1. α-quartz SiO2 (P3221), interstitial H next to interstitial O, in its lowest form at each charge: HSEsol (remark: not checked against measurements) lowest principal value of the elastic dipole tensor for q = +1, E_F = E_VBM (positive = expansive) 0.3 eV, intermediate principal value of the force dipole tensor (elastic dipole, positive for dilation of the crystal) in the +1 charge state, E_F at the valence band top 1.7 eV, largest elastic dipole eigenvalue at charge +1, Fermi energy at the valence-band maximum (positive if the lattice expands) 4.2 eV
2. L12 Al3Sc, S dopant on an Al site: RPBE (remark: not checked against measurements) lowest principal elastic dipole moment (positive sign: defect expands the lattice) -1.2 eV, middle principal value of the elastic dipole tensor P_ij (positive = expands the crystal) -1.2 eV, largest eigenvalue of the defect force-dipole tensor (positive when the defect expands the lattice) 7.0 eV
3. hexagonal La2O3 (P-3m1), interstitial H next to interstitial H, in its lowest form at each charge: DD-r2SCAN (remark: the pair may not be bound; not checked against measurements) lowest principal value of the elastic dipole tensor for q = -2, E_F = E_VBM (positive = expansive) 1.7 eV, intermediate principal value of the force dipole tensor (elastic dipole, positive for dilation of the crystal) in the -2 charge state, E_F at the valence band top 10.3 eV, largest elastic dipole eigenvalue at charge -2, Fermi energy at the valence-band maximum (positive if the lattice expands) 11.8 eV
4. diamond-cubic Ge (Fd-3m), As on Ge's site next to interstitial H, in its lowest form at each charge: HSE minimum principal component of the elastic dipole tensor for q = 0 (positive = expansive) 1.5 eV, intermediate eigenvalue of the elastic dipole tensor in charge state 0 (positive for lattice expansion) 1.5 eV, elastic dipole tensor, max. principal value (q = 0, > 0 for expansion) 5.4 eV